Simulation summary

Q: What does AM05 give for Sn4C3O [Cmmm] (remark: doubtful: it includes the strain energy of another functional's geometry)?
A: The E_form is 0.66 eV per atom.

Q: What does SOGGA give for tetragonal Ta3Ir4Co [P4/mmm]?
A: The E_form is -0.39 eV per atom.

Task: estimate the rev-vdW-DF2 result for monoclinic Ge2SeTe [P2_1/m].
Answer: E_form -0.15 eV per atom

Task: estimate the vdW-DF-cx result for orthorhombic MnCo3Te2Se2 [Cmm2] (remark: doubtful: it includes the strain energy of another functional's geometry).
Answer: E_form -0.12 eV per atom